Simulation summary

compound  symmetry  case  method  calculated smallest direct gap [eV]
HfSSe  P3m1, #156  free-standing 2D crystal, 2L  HSE06@PBE  2.537
Ge<sub>2</sub>N<sub>2</sub>O  Imm2, #44  -  PBEsol+D3  3.130